We ran TASK on an As dangling bond (backed by one Al, one Ga and one In) with added F near the interface of Al2O3 on As-terminated In0.5Ga0.5As(001) (1.1 Å deep in In₀.₅Ga₀.₅As, interface 1, top As-terminated In₀.₅Ga₀.₅As(001)/Al₂O₃ interface) (remark: one site in one model; one charge is only metastable; a lower structure may be missing; the passivant doesn't stay bonded at the defect; the defect moves or rebonds away from this site; the same calculation in HSE06 missed its lab check) and found that its ε(-1/-2) − E_VBM, In₀.₅Ga₀.₅As is 1.12 eV.